{"compound": "Ba2SrPd2", "space_group": "Immm", "method": "DFT-r2SCAN", "ratio of absorption cross-section to particle volume for a small sphere suspended in water at wavelengths of 400 to 700 nm [μm²/μm³]": 24, "ratio of absorption cross-section to particle volume for a small sphere suspended in water at wavelengths of 700 to 1350 nm [μm²/μm³]": 8.8}
{"compound": "Hf4GeSe5", "space_group": "C2/m", "method": "DFT-r2SCAN", "ratio of absorption cross-section to particle volume for a small sphere suspended in water at wavelengths of 400 to 700 nm [μm²/μm³]": 14, "ratio of absorption cross-section to particle volume for a small sphere suspended in water at wavelengths of 700 to 1350 nm [μm²/μm³]": 7.6}
{"compound": "V2Rh3In", "space_group": "P4/mmm", "method": "DFT-r2SCAN", "ratio of absorption cross-section to particle volume for a small sphere suspended in water at wavelengths of 400 to 700 nm [μm²/μm³]": 9.8, "ratio of absorption cross-section to particle volume for a small sphere suspended in water at wavelengths of 700 to 1350 nm [μm²/μm³]": 3.6}
{"compound": "VNi3Zn2", "space_group": "P4/mmm", "method": "DFT-r2SCAN", "ratio of absorption cross-section to particle volume for a small sphere suspended in water at wavelengths of 400 to 700 nm [μm²/μm³]": 15, "ratio of absorption cross-section to particle volume for a small sphere suspended in water at wavelengths of 700 to 1350 nm [μm²/μm³]": 4.3}
{"compound": "BiNiSe", "space_group": "P2_13", "method": "DFT-r2SCAN", "ratio of absorption cross-section to particle volume for a small sphere suspended in water at wavelengths of 400 to 700 nm [μm²/μm³]": 12, "ratio of absorption cross-section to particle volume for a small sphere suspended in water at wavelengths of 700 to 1350 nm [μm²/μm³]": 4.3}
{"compound": "MgZn2-type ThMn2", "method": "DFT-r2SCAN", "ratio of absorption cross-section to particle volume for a small sphere suspended in water at wavelengths of 400 to 700 nm [μm²/μm³]": 14, "ratio of absorption cross-section to particle volume for a small sphere suspended in water at wavelengths of 700 to 1350 nm [μm²/μm³]": 3.5}
{"compound": "MgTi", "space_group": "Cmme", "method": "DFT-r2SCAN", "ratio of absorption cross-section to particle volume for a small sphere suspended in water at wavelengths of 400 to 700 nm [μm²/μm³]": 11, "ratio of absorption cross-section to particle volume for a small sphere suspended in water at wavelengths of 700 to 1350 nm [μm²/μm³]": 3.6}
{"compound": "EuZnGe", "space_group": "P6_3/mmc", "method": "DFT-r2SCAN", "ratio of absorption cross-section to particle volume for a small sphere suspended in water at wavelengths of 400 to 700 nm [μm²/μm³]": 16, "ratio of absorption cross-section to particle volume for a small sphere suspended in water at wavelengths of 700 to 1350 nm [μm²/μm³]": 4.1}